| Formula | Symmetry | Case | Functional | Result |
|---|---|---|---|---|
| Fe$_{5}$Rh$_{4}$Ir | P4/mmm | 193Ir Mössbauer parameters | DFT (r2SCAN) | iridium isomer shift referenced to metallic iridium -0.06 mm/s |
| CrRh$_{3}$ | P6$_{3}$/mmc | - | DFT (r2SCAN) | DOS(E$_{F}$) 1.03 per eV per atom |